{"formula": "Co substituting for Si at the (101) twin boundary in MnP-type NiSi", "case": "0.99 solute atoms per nm²", "xc": "r2SCAN meta-GGA", "remark": "a lower structure may exist", "shortest Co-Si distance [Å]": 2.32, "shortest Co-Ni distance [Å]": 2.34, "Bader charge of the Co solute [e]": 0.08, "expansion normal to the boundary, relative to the clean one [Å]": 0.01, "magnetic moment of the Co solute [μB]": 1.53}